Crystal & Space group & Functional & Remark & Highest phonon wavenumber at q = 0 (without LO–TO splitting) [cm-1] \\
\hline
CdHg3Zn2Se6 & P3m1 & r²SCAN & without LO-TO splitting & 228 \\
Cd5S2SeTe2 & R3m & PET-OMat-S (machine-learned potential) & without LO-TO splitting & 270 \\